First-principles data

MACE-MPA-0 (machine-learned potential) gives Zn2Cd2OTe3 (space group No. 5) a ΔEf of -0.6 eV per atom.